compound  case  method  remark  isotropic HFCC of ⁶⁷Zn [MHz]  principal ⁶⁷Zn hyperfine coupling constant of smallest magnitude [MHz]  ⁶⁷Zn hyperfine tensor eigenvalue of second-largest magnitude [MHz]  ⁶⁷Zn HFC tensor principal value of greatest magnitude [MHz]
underdense amorphous InGaZnO4 of density 5.24 g/cm³  Zn atom (neighbours O at 1.86, 1.94, 2.14 and 2.17 Å; H at 1.76 Å; nearest metal Zn at 2.87 Å; 1.76 Å from the defect) at interstitial H (charge 0; as H on metal; nearest metals Zn at 1.8 Å, Ga at 3.1 Å, Zn at 3.2 Å, In at 3.2 Å and In at 3.3 Å)  LAK on r2SCAN geometries  a learned potential made the glass; the isotropic part lacks core polarization; this form is never the stable one in HSE06  -93.0  -73.0  -93.0  -114
a-Ga-Zn-O (cation ratio Ga:Zn = 1:5)  Zn atom (neighbours O at 1.88, 1.92, 1.99 and 2.20 Å; nearest metal Zn at 2.62 Å; 4.67 Å from the defect) at an O vacancy (charge +1; the missing O was bonded to 5 Zn; nearest metals Zn at 2.2 Å, Zn at 2.2 Å, Zn at 2.3 Å, Zn at 2.4 Å and Zn at 2.7 Å)  DFT-r2SCAN  not checked against measurements; a learned potential made the glass; it may ionize in a larger cell; the isotropic part lacks core polarization; this form is never the stable one in HSE06  13.6  12.6  13.0  15.2